Calculated properties

optB86b-vdW gives 4H-Ge a calculated occupied-unoccupied gap of 0.000 eV.
PBE+D3(BJ) gives a freestanding sheet of STeW [C2/m, monoclinic] (2-layer) a m_h* (harmonic average over directions) of 1.105 m0.
LDA gives Sb substituting for Ge in Si3CGe2 [I-4m2] (10% Sb) an a-axis lattice constant of 3.613 angstrom, an average nearest-neighbor distance at the 4-coordinate dopant site of 2.496 angstrom and a per-atom volume change ΔV/V_0 of 1.739 %.
LDA gives the (110) surface of Pb2SSe [P4/mmm] (6.0 Å film) an E_vac − E_VBM of 4.6 eV.
PW91 predicts that a neutral Fe vacancy in FeTi [Pm-3m] (32-atom cell) has a mean density of states in a window of roughly ±0.4 eV centred on E_F of 0.413 states/eV per atom.
GGA-PBEsol gives Se-site Sb (Sb_Se) (site 2 of 4) in Cd3Hg3S2Se4 [P3m1, trigonal] (8.33% Sb substitution) (remark: doubtful: the moment doesn't fit the electron count, so bands are partly filled on this k-mesh) a net spin magnetisation per cell of 0.557 μ_B and a maximum spin magnetic moment on a single atom of 0.084 μ_B.
HSE06@PBE gives AuO2Rb [Cmcm, orthorhombic] a calculated VBM–CBM gap of 3.4 eV.
r²SCAN+SOC predicts that C2NZr3(10-10) [P6322, hexagonal] (4.9 Å thick film) (remark: doubtful: it includes the strain energy of another functional's geometry) has a surface energy per unit area of 2.9 J m⁻².